First-principles data

Os2W3SiC (1 0 0) (Fd-3m, #227) by PBEsol → surface energy 3.01 J/m^2
hR24-tungsten triboride (01-12) by PBEsol → surface energy 3.15 J/m^2
ThTe4 (0 0 1) (P4/nbm, #125) by r²SCAN+rVV10 → surface energy 0.15 J/m^2
TaRaO3 (1 0 0) (Pm-3m, #221) by r²SCAN+rVV10 → surface energy 1.51 J/m^2
CuGe2P3 (1 1 -1) (Cc, #9) by r2SCAN → surface energy 0.91 J/m^2
hafnium(IV) nitride (1 0 0) (Pnma, #62) by r2SCAN → surface energy 1.69 J/m^2
potassium tellurite (10-12) (P-3, #147) by r²SCAN+rVV10 → surface energy 0.41 J/m^2
rutile SnO2 (P42/mnm), (110) surface by r²SCAN+rVV10 → surface energy 1.57 J/m^2